First-principles data

Hf$_{2}$Sn$_{3}$Ti$_{3}$Zr (Amm2, no. 38)
functional: BLYP
remark: doubtful: it includes the strain energy of another functional's geometry
mixing energy relative to ZrTiSn and HfTiSn in the P$\bar{6}$2m structure: 0.126 meV atom⁻¹